Simulation summary

Compound  Case  Theory  Remark  Δc/c upon cell relaxation [%]  in-plane lattice strain (⊥ c) on relaxing the cell [%]  Relative change in lattice parameter per unit dopant concentration [Å^3]  Computed band gap change due to dopant-induced lattice strain alone [eV]
SnO2:I (P42/mnm, 2.08% of the O sublattice, [I] = 1.1×10²¹ cm⁻³)  periodic array of neutral dopants, at the undoped r2SCAN lattice, site symmetry m  r2SCAN meta-GGA  not checked against measurements; another form is close in energy, and other methods may prefer it  0.840  1.289  9.91  -0.384